Simulation summary

Within TM, Al1 Ta1 W2 (P4<sub>2</sub>/mmc, No. 131) is found to have a ΔH<sub>f</sub> of -0.12 eV atom⁻¹.

Al2 Cu2 Ti1 (I4/mmm, No. 139) was studied in r2SCAN+rVV10, where its ΔH<sub>f</sub> equals -0.18 eV atom⁻¹.

Sc2 Zn1 Zr1 (P4/mmm, No. 123) was studied in r2SCAN+rVV10 (remark: doubtful: it includes the strain energy of another functional's geometry), where its ΔH<sub>f</sub> equals -0.21 eV atom⁻¹.

Ag1 Al2 Ru1 Ti2 (P-6m2, No. 187) was studied in DFT-HSE06 (remark: doubtful: it includes the strain energy of another functional's geometry), where its ΔH<sub>f</sub> equals -0.41 eV atom⁻¹.

Within DFT-HSE06, C1 N1 V1 W1 (Pmn2<sub>1</sub>, No. 31) (remark: doubtful: it includes the strain energy of another functional's geometry) is found to have a ΔH<sub>f</sub> of -0.65 eV atom⁻¹.

Within MACE-MPA-0 (machine-learned potential), Zr2Co2Sn (Cmmm) is found to have a ΔH<sub>f</sub> of -0.42 eV atom⁻¹.

dolomite-type Cd<sub>0.5</sub>Mg<sub>0.5</sub>CO<sub>3</sub> was studied in DFT-HSE06, where its ΔH<sub>f</sub> equals -1.80 eV atom⁻¹.

Within optPBE-vdW, TaZnAl2 (I-4m2) is found to have a ΔH<sub>f</sub> of -0.17 eV atom⁻¹.

Nb1 Pt1 Si1 (P4/nmm, No. 129) was studied in DFT-PBEsol, where its ΔH<sub>f</sub> equals -0.69 eV atom⁻¹.

Within rev-vdW-DF2, Hf3 S5 Se1 (Cm, No. 8) (remark: doubtful: it includes the strain energy of another functional's geometry) is found to have a ΔH<sub>f</sub> of -1.74 eV atom⁻¹.

Within r2SCAN+rVV10, Co3 Hf1 In3 Zn3 Zr2 (Imm2, No. 44) is found to have a ΔH<sub>f</sub> of -0.18 eV atom⁻¹.

Bi1 O6 Sb1 Zn2 (R-3, No. 148) was studied in DFT (LDA), where its ΔH<sub>f</sub> equals -1.45 eV atom⁻¹.

Within WC, ordered Ga<sub>2.5</sub>Al<sub>1.5</sub>N<sub>3</sub>As (P3m1, No. 156) (remark: doubtful: it includes the strain energy of another functional's geometry) is found to have a ΔH<sub>f</sub> of -0.45 eV atom⁻¹.

Within DFT (LDA), In4 P1 Te3 (Pm-3m, No. 221) is found to have a ΔH<sub>f</sub> of -0.15 eV atom⁻¹.

Within DFT-r2SCAN, ordered Hf<sub>0.75</sub>Zr<sub>0.25</sub>N (Pmm2, No. 25) is found to have a ΔH<sub>f</sub> of -1.87 eV atom⁻¹.

NaSbTe2 (R-3m) was studied in DFT-HSE06, where its ΔH<sub>f</sub> equals -0.50 eV atom⁻¹.

C1 Ti1 V1 (P-3m1, No. 164) (2:2 superlattice) was studied in DFT-r2SCAN, where its ΔH<sub>f</sub> equals -0.65 eV atom⁻¹.

Cd1 Se1 Sn1 Te1 (R3m, No. 160) was studied in PET-OMAD-S (machine-learned potential), where its ΔH<sub>f</sub> equals -0.26 eV atom⁻¹.

ordered Ga<sub>0.8</sub>In<sub>0.2</sub> (C2/m, No. 12) was studied in BLYP (remark: doubtful: it relaxed to a cell whose proportions differ from the given one's by over 8%), where its ΔH<sub>f</sub> equals 0.00 eV atom⁻¹.

Within DFT-HSE06, Al3 Cu1 W4 (P3m1, No. 156) is found to have a ΔH<sub>f</sub> of 0.24 eV atom⁻¹.

Within DFT (LDA), Cs2 Pb2 Se4 Sr1 (C2/m, No. 12) is found to have a ΔH<sub>f</sub> of -1.20 eV atom⁻¹.

Within mBEEF, ordered Hg<sub>0.8</sub>Zn<sub>0.2</sub>S<sub>0.8</sub>Se<sub>0.2</sub> (R3m, No. 160) is found to have a ΔH<sub>f</sub> of -0.28 eV atom⁻¹.

ordered Cd<sub>0.6</sub>Hg<sub>0.4</sub>Se<sub>0.6</sub>Te<sub>0.4</sub> (Cm, No. 8) was studied in DFT-PBEsol, where its ΔH<sub>f</sub> equals -0.36 eV atom⁻¹.

Al3PAs2 (P63mc) was studied in PET-MAD-S 1.6 (machine-learned potential), where its ΔH<sub>f</sub> equals -0.64 eV atom⁻¹.